First-principles data

When tetragonal BaCuAg2In intermetallic [No. 107] is calculated with r²SCAN (remark: doubtful: the cell and its end members may not have kept one structure), the mixing enthalpy with respect to I4mm BaAg3In and I4mm BaCu3In is 13.00 meV atom⁻¹.